ordered Hf0.5Zr1.5SnN (P3m1) by r²SCAN → C11 237 GPa, C12 84.8 GPa, C13 115 GPa, C33 261 GPa, C44 93.6 GPa, C14 0.1 GPa